Calculated properties

Calculations on aluminum-site arsenic in wurtzite aluminum nitride (charge +1, spin 1/2, about Cs symmetry, nucleus: Al with 4 N at 1.87 to 1.91 Å, 1.91 Å from the atom with the most spin) with DD-PBE0 on HSE06 geometries (remark: this charge is never the stable one) yield a ²⁷Al quadrupolar coupling constant of 4.41 MHz and a net spin within the atom's Voronoi cell of 0.004 electrons.